Relaxed structures from a DFT study of interstitial O near the interface of SiO2 on Si(001)

They can include metastable forms and reference structures, such as a clean host or a free molecule. Learned potentials proposed many of the starting structures, and made any amorphous part.

A periodic cell (H6O87Si166, charge -2), relaxed in r2SCAN:
259
Lattice="12.1738 0 0 0 12.1738 0 -0.3008 0.1299 29.8115" pbc="T T T"
O 5.972 6.07 0.084
Si 9.354 11.249 0.131
O 3.802 1.396 0.188
Si 2.447 8.947 0.412
O 10.413 10.084 0.475
Si 2.256 0.926 0.551
Si 4.487 5.557 0.645
Si 11.722 7.677 0.626
Si 7.109 10.575 0.641
Si 5.275 1.926 0.7
Si 11.902 3.904 0.732
Si 7.455 6.614 0.68
Si 9.553 3.287 0.886
O 9.892 0.312 1.006
Si 2.317 10.985 1.681
Si 3.516 7.345 1.825
Si 6.106 0.09 1.93
Si 7.198 8.592 1.929
Si 10.908 9.427 1.925
Si 1.119 2.439 1.954
Si 8.414 4.966 2.039
Si 12.104 5.869 1.971
Si 4.819 3.742 2.072
Si 9.661 1.405 2.214
Si 4.165 11.566 3.148
Si 5.323 8.015 3.239
Si 0.509 10.42 3.161
Si 2.919 3.143 3.316
Si 1.757 6.647 3.252
Si 9.037 9.098 3.328
Si 7.807 0.698 3.431
Si 11.578 1.794 3.449
Si 6.641 4.293 3.413
Si 10.253 5.558 3.382
Si 1.127 8.555 4.541
Si 3.546 1.227 4.568
Si 5.996 6.192 4.646
Si 4.755 9.81 4.636
Si 10.885 3.688 4.694
Si 2.367 4.926 4.721
Si 8.441 10.97 4.668
Si -0.047 12.118 4.72
Si 7.208 2.491 4.792
Si 9.656 7.35 4.755
Si 1.78 0.617 6.022
Si 5.337 1.842 6.027
Si 4.204 5.539 6.038
Si 11.527 7.979 6.019
Si 2.933 9.158 5.979
Si 6.598 10.377 6.017
Si 10.263 11.565 6.048
Si 9.071 3.082 6.079
Si 0.53 4.313 6.054
Si 7.807 6.742 6.062
Si 5.998 0.034 7.379
Si 9.674 1.239 7.397
Si 1.15 2.463 7.372
Si 4.786 3.692 7.376
Si 8.443 4.913 7.413
Si -0.063 6.147 7.39
Si 3.575 7.36 7.378
Si 7.215 8.57 7.405
Si 10.886 9.764 7.419
Si 2.365 10.973 7.375
Si 7.831 0.653 8.742
Si 11.499 1.865 8.748
Si 2.966 3.095 8.736
Si 10.285 5.525 8.749
Si 4.179 11.586 8.741
Si 6.615 4.282 8.754
Si 1.758 6.733 8.752
Si 5.402 7.942 8.761
Si 9.051 9.152 8.774
Si 0.539 10.402 8.758
Si -0.062 0.063 10.123
Si 3.576 1.267 10.086
Si 7.25 2.48 10.129
Si 10.909 3.702 10.114
Si 2.372 4.907 10.126
Si 6.011 6.103 10.134
Si 9.654 7.309 10.133
Si 1.132 8.557 10.099
Si 4.801 9.774 10.109
Si 8.45 11.009 10.102
Si 5.398 1.868 11.445
Si 2.967 9.15 11.438
Si 1.766 0.69 11.476
Si 9.084 3.118 11.484
Si 0.568 4.269 11.494
Si 4.19 5.505 11.508
Si 7.838 6.684 11.513
Si 11.491 7.922 11.46
Si 6.624 10.404 11.457
Si 10.27 11.635 11.458
Si 2.374 10.996 12.743
Si 6.014 0.067 12.808
Si 9.705 1.306 12.834
Si 4.8 3.655 12.848
Si -0.024 6.104 12.826
Si 3.575 7.359 12.837
Si 7.219 8.56 12.784
Si 10.842 9.767 12.762
Si 1.183 2.474 12.929
Si 8.474 4.886 12.943
Si 0.534 10.348 14.033
Si 9.007 9.219 14.141
Si 4.176 11.576 14.126
Si 7.835 0.767 14.152
Si 10.384 5.528 14.248
Si 1.788 6.675 14.226
Si 5.41 7.991 14.166
Si 11.506 1.856 14.281
Si 3.052 3.026 14.315
Si 6.577 4.236 14.269
Si 1.314 8.627 15.425
Si 8.411 11.112 15.438
Si 5.969 6.16 15.491
Si 9.7 7.432 15.486
Si 4.912 9.839 15.534
Si -0.083 12.073 15.481
Si 3.613 1.116 15.63
Si 2.489 4.903 15.644
Si 7.144 2.403 15.732
Si 10.925 3.695 15.678
Si 7.922 6.567 16.657
O 0.281 8.545 16.7
Si 1.82 0.097 16.807
Si 3.009 9.421 16.784
Si 6.518 10.966 16.798
Si 10.25 11.454 16.8
Si 8.867 3.536 16.886
Si 5.558 1.058 17.009
Si 0.649 4.37 16.977
Si 4.314 5.569 17.029
O 8.295 5.055 17.173
Si 10.927 8.497 17.197
O 2.417 10.842 17.353
O 0.286 5.821 17.644
O 10.417 9.993 17.556
H 4.823 4.361 17.75
H 10.025 0.3 17.86
O 7.824 7.597 17.928
O 3.131 8.45 18.123
O 1.287 0.796 18.19
O 6.908 10.154 18.198
O 1.047 3.409 18.258
O 9.132 3.011 18.428
Si 4.159 7.305 18.648
O 10.965 7.752 18.642
Si 7.034 8.668 18.827
Si 11.58 6.291 18.911
O 10.335 5.298 19.045
O 5.545 8.072 19.028
Si 1.584 2.113 19.057
Si 4.612 1.359 19.204
O 3.195 2.2 19.288
Si 9.579 4.014 19.62
O 4.34 12.032 19.819
O 3.686 6.724 20.127
O 5.635 2.133 20.21
O 0.352 6.279 20.207
O 7.845 8.783 20.223
O 0.761 1.952 20.455
O 10.637 3.267 20.546
O 8.318 4.55 20.452
H 2.131 11.009 20.561
O 6.022 5.695 20.826
Si 3.456 11.392 21.038
O 8.014 1.48 21.132
H 2.375 7.899 21.057
O 8.662 11.134 21.13
O 10.606 0.772 21.225
Si 11.521 2.123 21.216
Si 4.654 6.348 21.391
Si 6.544 2.017 21.538
Si 8.103 9.675 21.541
Si 7.219 4.894 21.553
Si 9.092 0.404 21.686
Si 0.508 6.911 21.675
O 1.707 7.989 21.747
O 4.191 10.097 21.676
O 11.308 7.647 22.08
O 3.32 0.34 22.207
O 6.68 3.498 22.183
O 5.014 7.685 22.216
O 3.938 5.235 22.32
O 6.701 9.782 22.326
O 9.186 9.044 22.542
O 5.843 1.044 22.641
Si 5.204 9.245 22.589
O 11.782 2.632 22.735
O 0.745 5.652 22.666
O 7.763 5.827 22.763
Si 4.315 1.119 23.206
O 3.882 2.671 23.168
O 9.964 4.569 23.194
Si 10.376 8.233 23.243
O 8.984 0.467 23.303
Si 3.842 4.22 23.578
Si 10.981 3.493 23.848
Si 8.941 5.637 23.858
O 9.716 7.029 24.114
Si 1.047 5.282 24.199
O 11.277 9.142 24.243
O 4.95 9.43 24.188
O 2.423 4.467 24.3
O 11.278 0.231 24.471
Si 9.819 0.911 24.604
O 4.225 0.44 24.68
O 10.052 2.505 24.723
O 5.016 4.513 24.661
O -0.124 4.3 24.756
O 1.117 6.646 25.045
O 1.675 11.986 24.964
O 4.785 7.052 25.118
O 8.373 5.089 25.258
Si 5.414 8.505 25.443
O 7.042 8.497 25.587
Si 0.203 12.157 25.617
Si 4.924 5.618 25.846
Si 3.067 12.267 25.761
O 9.055 0.442 25.92
Si 11.162 9.374 25.852
O 9.568 9.422 26.099
O -0.262 10.75 26.313
Si 1.104 7.368 26.491
O 2.247 8.514 26.494
O 0.301 1.321 26.564
O 11.85 8.13 26.647
Si 8.049 9.258 26.618
O 2.894 1.389 26.724
Si 7.731 5.064 26.738
O 6.264 5.742 26.725
O 3.294 10.994 26.722
O 3.652 5.255 26.75
O 7.434 10.747 26.807
O 4.802 8.967 26.873
O 7.427 3.543 27.171
Si 8.254 12.087 27.2
Si 3.307 9.47 27.259
Si 1.547 1.925 27.465
O 1.745 3.546 27.605
O 1.371 6.202 27.6
O 8.713 5.871 27.743
O 7.24 1.03 27.751
Si 2.469 5.003 27.818
O 8.14 8.453 28.01
Si 7.259 2.513 28.402
O 9.301 11.717 28.367
Si 8.723 7.142 28.795
O 3.005 9.375 28.84
O 1.259 1.204 28.882
H -0.171 4.265 29.131
O 5.864 2.613 29.227
H 6.041 10.504 29.192
O 8.54 2.796 29.331
O 3.166 5.154 29.267
O 10.258 7.427 29.298
O 0.657 8.456 29.784

A periodic cell (H6O87Si166), relaxed in r2SCAN:
259
Lattice="12.1738 0 0 0 12.1738 0 -0.3008 0.1299 29.8115" pbc="T T T"
O 0.977 8.321 0
O 5.987 6.061 0.102
Si 9.373 11.24 0.119
O 3.824 1.382 0.213
Si 2.472 8.941 0.405
Si 2.275 0.916 0.541
O 10.434 10.08 0.48
Si 4.499 5.543 0.638
Si 11.737 7.668 0.628
Si 7.128 10.559 0.633
Si 5.301 1.917 0.702
Si 11.923 3.901 0.729
Si 7.475 6.608 0.671
Si 9.576 3.277 0.893
O 9.895 0.296 1.018
Si 2.337 10.974 1.682
Si 3.533 7.333 1.822
Si 6.128 0.074 1.926
Si 1.131 2.428 1.948
Si 7.219 8.581 1.932
Si 10.923 9.422 1.924
Si 8.43 4.959 2.035
Si 12.117 5.861 1.979
Si 4.835 3.731 2.074
Si 9.677 1.389 2.22
Si 4.188 11.555 3.148
Si 5.34 8.005 3.24
Si 0.529 10.411 3.164
Si 2.932 3.135 3.316
Si 1.779 6.635 3.257
Si 9.054 9.089 3.33
Si 7.819 0.686 3.434
Si 11.598 1.778 3.449
Si 6.659 4.28 3.411
Si 10.264 5.551 3.383
Si 1.142 8.544 4.542
Si 3.56 1.216 4.563
Si 6.01 6.177 4.64
Si 4.768 9.799 4.631
Si 10.893 3.676 4.69
Si 2.38 4.913 4.722
Si 8.457 10.959 4.668
Si -0.034 12.105 4.722
Si 7.22 2.479 4.789
Si 9.67 7.34 4.757
Si 1.794 0.606 6.019
Si 5.345 1.835 6.021
Si 0.536 4.303 6.045
Si 4.219 5.528 6.036
Si 11.539 7.969 6.018
Si 2.945 9.151 5.975
Si 6.611 10.369 6.012
Si 10.275 11.555 6.047
Si 9.082 3.069 6.075
Si 7.819 6.734 6.056
Si 9.684 1.228 7.398
Si 1.156 2.454 7.367
Si 4.795 3.68 7.38
Si 8.45 4.901 7.407
Si -0.056 6.133 7.389
Si 3.582 7.348 7.381
Si 7.225 8.558 7.406
Si 10.896 9.755 7.417
Si 2.372 10.963 7.381
Si 6.002 12.198 7.379
Si 7.837 0.645 8.737
Si 11.508 1.855 8.745
Si 2.97 3.088 8.733
Si 10.289 5.518 8.745
Si 4.187 11.575 8.745
Si 6.625 4.272 8.753
Si 1.766 6.72 8.751
Si 5.41 7.936 8.762
Si 9.061 9.144 8.771
Si 0.545 10.392 8.76
Si -0.058 0.053 10.12
Si 3.579 1.259 10.078
Si 7.255 2.469 10.123
Si 10.913 3.69 10.108
Si 2.377 4.894 10.123
Si 6.015 6.092 10.125
Si 9.658 7.301 10.13
Si 1.137 8.545 10.093
Si 4.806 9.765 10.106
Si 8.452 11 10.095
Si 5.4 1.86 11.439
Si 2.97 9.14 11.43
Si 1.768 0.682 11.471
Si 9.088 3.111 11.483
Si 0.571 4.263 11.493
Si 4.195 5.495 11.502
Si 7.842 6.678 11.508
Si 11.494 7.916 11.459
Si 6.628 10.396 11.454
Si 10.27 11.627 11.457
Si 2.377 10.985 12.735
Si 6.012 0.059 12.805
Si 9.703 1.298 12.834
Si 4.803 3.646 12.85
Si -0.025 6.094 12.825
Si 3.573 7.35 12.831
Si 7.221 8.553 12.783
Si 10.843 9.76 12.759
Si 1.184 2.466 12.925
Si 8.472 4.878 12.939
Si 0.538 10.344 14.023
Si 7.831 0.763 14.143
Si 9.009 9.211 14.133
Si 4.174 11.568 14.12
Si 10.379 5.52 14.241
Si 1.789 6.668 14.216
Si 5.408 7.983 14.156
Si 11.503 1.854 14.273
Si 3.05 3.023 14.309
Si 6.58 4.23 14.268
Si 1.31 8.619 15.416
Si 8.406 11.105 15.427
Si 5.962 6.156 15.486
Si 9.698 7.424 15.478
Si 4.907 9.829 15.524
Si -0.085 12.066 15.472
Si 3.613 1.106 15.622
Si 2.488 4.897 15.64
Si 7.138 2.396 15.729
Si 10.924 3.691 15.68
Si 7.917 6.567 16.651
O 0.269 8.544 16.679
Si 1.817 0.095 16.805
Si 3.005 9.406 16.779
Si 6.516 10.957 16.793
Si 10.246 11.449 16.795
Si 8.863 3.527 16.891
Si 5.551 1.054 17.01
Si 0.651 4.37 16.983
Si 4.31 5.564 17.029
O 8.283 5.046 17.137
Si 10.921 8.487 17.196
O 2.416 10.834 17.324
O 10.402 9.984 17.535
O 0.294 5.826 17.632
H 4.814 4.336 17.716
H 10.024 0.306 17.843
O 7.828 7.602 17.911
O 3.129 8.432 18.108
O 1.289 0.794 18.18
O 1.052 3.398 18.243
O 6.91 10.15 18.183
O 9.116 3.006 18.427
O 10.963 7.742 18.634
Si 4.162 7.298 18.654
Si 7.039 8.666 18.827
Si 11.579 6.279 18.908
O 10.336 5.278 18.996
O 5.548 8.071 19.003
Si 1.589 2.108 19.058
Si 4.613 1.348 19.216
O 3.202 2.197 19.267
Si 9.585 4.008 19.619
O 4.331 12.02 19.808
O 3.697 6.714 20.125
O 5.646 2.12 20.202
O 0.341 6.258 20.204
O 7.851 8.784 20.214
O 0.772 1.947 20.451
O 10.659 3.264 20.523
O 8.335 4.559 20.451
H 2.132 10.999 20.568
O 6.034 5.696 20.819
H 2.382 7.885 21.048
Si 3.457 11.382 21.045
O 8.026 1.479 21.124
O 8.668 11.132 21.121
O 10.614 0.77 21.212
Si 11.529 2.119 21.213
Si 4.666 6.341 21.396
Si 6.556 2.01 21.536
Si 8.113 9.673 21.54
Si 7.228 4.894 21.552
Si 9.101 0.4 21.682
Si 0.511 6.901 21.672
O 1.7 7.991 21.72
O 4.201 10.092 21.678
O 11.309 7.63 22.078
O 3.331 0.34 22.201
O 6.687 3.495 22.171
O 5.02 7.681 22.212
O 3.952 5.226 22.321
O 6.71 9.775 22.321
O 9.199 9.041 22.535
O 5.854 1.037 22.636
Si 5.214 9.24 22.591
O 11.787 2.63 22.727
O 0.767 5.647 22.662
O 7.767 5.822 22.766
Si 4.327 1.114 23.205
O 3.895 2.666 23.168
O 9.975 4.57 23.189
Si 10.384 8.227 23.241
O 8.996 0.463 23.298
Si 3.855 4.212 23.582
Si 10.989 3.492 23.844
Si 8.951 5.635 23.857
O 9.718 7.03 24.116
Si 1.061 5.275 24.197
O 11.288 9.133 24.241
O 4.966 9.421 24.192
O 2.439 4.463 24.307
O 11.286 0.227 24.472
Si 9.829 0.91 24.599
O 4.238 0.431 24.678
O 10.06 2.504 24.719
O 5.031 4.505 24.665
O -0.111 4.295 24.751
O 1.13 6.638 25.047
O 1.687 11.985 24.963
O 4.802 7.043 25.129
O 8.388 5.081 25.258
Si 5.429 8.498 25.447
O 7.056 8.488 25.597
Si 0.213 12.15 25.614
Si 4.941 5.608 25.85
Si 11.178 9.368 25.849
Si 3.079 12.263 25.757
O 9.059 0.445 25.917
O 9.584 9.42 26.104
O -0.247 10.742 26.312
Si 1.115 7.361 26.49
O 2.259 8.506 26.501
O 0.31 1.312 26.57
Si 8.066 9.254 26.618
O 2.908 1.384 26.726
Si 7.749 5.056 26.735
O 6.279 5.724 26.736
O 11.862 8.124 26.651
O 3.302 10.993 26.726
O 3.672 5.245 26.763
O 7.448 10.74 26.82
O 4.817 8.965 26.877
O 7.461 3.535 27.184
Si 8.27 12.082 27.196
Si 3.321 9.467 27.252
Si 1.559 1.919 27.456
O 1.753 3.539 27.616
O 1.385 6.198 27.607
O 8.732 5.862 27.748
O 7.261 1.018 27.776
Si 2.48 4.996 27.815
O 8.163 8.455 28.019
Si 7.287 2.505 28.408
O 9.324 11.714 28.365
Si 8.742 7.138 28.784
O 3.024 9.373 28.842
O 1.279 1.2 28.884
H -0.152 4.269 29.131
O 5.897 2.614 29.248
H 6.043 10.474 29.2
O 8.568 2.784 29.348
O 3.171 5.14 29.276
O 10.272 7.412 29.316

A periodic cell (H6O87Si166, charge +2), relaxed in r2SCAN:
259
Lattice="12.1738 0 0 0 12.1738 0 -0.3008 0.1299 29.8115" pbc="T T T"
O 6.016 6.073 0.103
Si 9.378 11.243 0.136
O 3.831 1.389 0.217
Si 2.51 8.938 0.39
Si 2.28 0.927 0.533
O 10.43 10.069 0.478
Si 4.527 5.556 0.631
Si 11.772 7.673 0.622
Si 7.133 10.564 0.641
Si 5.305 1.922 0.712
Si 11.93 3.905 0.727
Si 7.498 6.621 0.685
Si 9.584 3.278 0.891
O 9.915 0.284 1.046
Si 2.346 10.977 1.661
Si 3.55 7.335 1.825
Si 6.129 0.077 1.93
Si 1.131 2.431 1.948
Si 7.228 8.589 1.943
Si 10.935 9.419 1.919
Si 8.441 4.96 2.04
Si 12.13 5.864 1.979
Si 4.838 3.741 2.072
Si 9.681 1.395 2.227
Si 4.186 11.555 3.141
Si 5.349 8.007 3.247
Si 0.539 10.415 3.153
Si 2.934 3.142 3.311
Si 1.791 6.638 3.256
Si 9.067 9.089 3.335
Si 7.82 0.688 3.437
Si 6.663 4.284 3.409
Si 10.276 5.554 3.385
Si 11.599 1.788 3.454
Si 1.143 8.547 4.537
Si 3.556 1.217 4.551
Si 6.012 6.176 4.644
Si 4.764 9.803 4.631
Si 10.895 3.681 4.697
Si 2.382 4.916 4.722
Si 8.457 10.959 4.669
Si -0.036 12.107 4.715
Si 7.216 2.481 4.787
Si 9.671 7.337 4.763
Si 1.789 0.611 6.007
Si 5.339 1.828 6.009
Si 0.54 4.306 6.047
Si 4.22 5.523 6.037
Si 11.54 7.969 6.019
Si 2.941 9.15 5.974
Si 6.607 10.37 6.012
Si 10.272 11.559 6.044
Si 9.075 3.074 6.075
Si 7.818 6.729 6.061
Si 9.675 1.233 7.394
Si 1.161 2.453 7.366
Si 4.786 3.664 7.372
Si 8.433 4.894 7.42
Si -0.064 6.129 7.391
Si 3.573 7.34 7.379
Si 7.213 8.555 7.402
Si 10.889 9.757 7.412
Si 2.364 10.969 7.369
Si 5.992 12.201 7.378
Si 7.824 0.658 8.737
Si 11.504 1.863 8.73
Si 2.977 3.071 8.741
Si 10.278 5.51 8.748
Si 0.541 10.398 8.748
Si 4.17 11.582 8.739
Si 6.598 4.252 8.759
Si 1.76 6.701 8.753
Si 5.397 7.929 8.759
Si 9.048 9.148 8.762
Si -0.057 0.068 10.101
Si 3.588 1.252 10.107
Si 10.904 3.68 10.113
Si 2.365 4.866 10.13
Si 5.958 6.067 10.121
Si 9.63 7.298 10.116
Si 1.131 8.541 10.068
Si 4.783 9.767 10.086
Si 8.435 11.008 10.081
Si 7.239 2.466 10.153
Si 11.485 7.91 11.421
Si 2.954 9.131 11.416
Si 6.596 10.417 11.428
Si 10.264 11.656 11.418
Si 1.754 0.692 11.478
Si 5.402 1.849 11.5
Si 9.088 3.107 11.502
Si 0.566 4.218 11.502
Si 4.143 5.488 11.543
Si 7.797 6.641 11.465
Si 7.09 8.508 12.675
Si 10.834 9.779 12.678
Si 2.385 10.985 12.705
Si -0.019 6.082 12.775
Si 9.703 1.285 12.855
Si 4.777 3.648 12.895
Si 8.461 4.891 12.939
Si 3.489 7.363 12.868
Si 6.037 12.209 12.874
Si 1.16 2.435 12.987
Si 8.918 9.152 13.912
Si 0.528 10.372 13.968
Si 4.137 11.574 14.13
Si 7.899 0.695 14.225
Si 10.424 5.515 14.206
Si 5.342 7.984 14.153
Si 11.462 1.812 14.347
Si 6.598 4.212 14.273
Si 1.672 6.725 14.284
Si 3.012 3.06 14.368
Si 9.866 7.551 15.297
Si 6.086 6.199 15.443
Si 8.351 10.874 15.4
Si 0.841 8.631 15.485
Si 4.651 9.764 15.54
Si -0.137 11.96 15.534
Si 3.562 1.104 15.643
Si 10.961 3.719 15.704
Si 2.502 4.991 15.699
Si 7.172 2.386 15.756
O 11.129 8.737 16.002
Si 10.435 10.409 16.434
Si 8.105 6.653 16.575
Si 6.367 10.915 16.763
Si 1.754 0.114 16.857
Si 8.896 3.573 16.898
Si 2.694 9.368 16.91
Si 5.523 1.065 17.007
Si 0.639 4.519 17.043
Si 4.426 5.652 17.012
O 8.383 5.133 17.091
O 2.283 10.85 17.469
O 0.158 6.01 17.605
H 4.869 4.426 17.741
O 7.929 7.707 17.834
O 10.12 10.206 18.043
O 1.204 0.963 18.131
O 3.158 8.469 18.213
O 6.85 10.208 18.206
O 1.032 3.585 18.341
O 9.114 3.072 18.443
Si 4.242 7.334 18.682
Si 7.097 8.72 18.739
O 10.803 7.838 18.848
Si 11.506 6.372 18.954
Si 1.569 2.23 19.065
O 10.283 5.361 19.053
O 5.679 8.072 19.121
Si 4.586 1.379 19.22
O 3.189 2.254 19.23
Si 10.127 9.203 19.295
Si 9.574 4.051 19.656
O 4.276 12.055 19.801
O 8.426 8.996 19.91
O 3.72 6.682 20.088
O 5.621 2.14 20.212
O 0.348 6.333 20.185
O 0.784 2.006 20.467
O 10.682 3.323 20.526
O 8.322 4.571 20.496
H 10.743 9.81 20.462
H 2.113 10.999 20.605
O 6.042 5.718 20.851
O 8.018 1.55 21.125
H 2.401 7.956 21.082
Si 3.445 11.391 21.056
O 10.611 0.835 21.22
Si 11.545 2.181 21.236
O 8.638 11.229 21.206
Si 4.624 6.271 21.393
Si 6.53 2.035 21.549
Si 8.225 9.723 21.511
Si 7.217 4.903 21.603
O 4.225 10.089 21.626
Si 9.104 0.519 21.733
Si 0.523 6.944 21.675
O 1.67 8.078 21.696
O 6.701 9.446 21.818
O 11.297 7.657 22.068
O 3.345 0.317 22.235
O 6.651 3.511 22.204
O 4.851 7.617 22.24
O 3.908 5.122 22.253
O 9.218 9.059 22.543
Si 5.223 9.16 22.47
O 5.863 1.019 22.628
O 0.799 5.696 22.65
O 11.79 2.679 22.75
O 7.763 5.851 22.796
Si 4.347 1.085 23.243
O 3.912 2.632 23.228
O 9.967 4.593 23.195
O 9.002 0.578 23.335
Si 10.415 8.236 23.282
Si 3.848 4.19 23.587
Si 10.998 3.543 23.875
Si 8.95 5.65 23.887
O 9.723 7.05 24.128
O 5.233 9.457 24.059
Si 1.083 5.32 24.196
O 11.315 9.162 24.244
O 2.43 4.461 24.294
O 11.302 0.271 24.472
Si 9.859 0.971 24.649
O 5.033 4.572 24.623
O 4.283 0.393 24.706
O 10.098 2.561 24.778
O -0.113 4.377 24.755
O 1.175 6.688 25.028
O 1.718 12.029 24.952
O 4.852 7.114 25.085
O 8.4 5.093 25.28
Si 5.527 8.548 25.394
O 7.143 8.494 25.603
Si 0.246 12.198 25.607
Si 3.097 0.115 25.781
Si 4.953 5.674 25.815
O 9.089 0.475 25.945
Si 11.222 9.411 25.865
O 9.632 9.455 26.116
O -0.206 10.788 26.303
Si 1.161 7.396 26.484
O 2.318 8.526 26.479
O 0.34 1.363 26.552
O -0.261 8.165 26.645
Si 8.119 9.28 26.644
O 2.938 1.431 26.715
O 3.672 5.32 26.713
O 6.283 5.769 26.712
Si 7.744 5.082 26.756
O 4.867 9.073 26.776
O 7.48 10.76 26.816
O 3.274 11.034 26.773
O 7.439 3.567 27.201
Si 3.366 9.492 27.241
Si 8.282 12.107 27.216
Si 1.586 1.964 27.451
O 1.784 3.582 27.597
O 1.405 6.232 27.598
O 7.259 1.04 27.769
Si 2.51 5.037 27.796
O 8.73 5.889 27.758
O 8.207 8.488 28.044
Si 7.285 2.522 28.417
O 9.33 11.738 28.386
Si 8.77 7.157 28.803
O 3.091 9.335 28.831
O 1.296 1.239 28.872
H -0.14 4.272 29.13
O 3.219 5.171 29.245
H 6.054 10.475 29.203
O 5.901 2.624 29.262
O 8.577 2.789 29.344
O 10.309 7.413 29.309
O 0.71 8.451 29.8
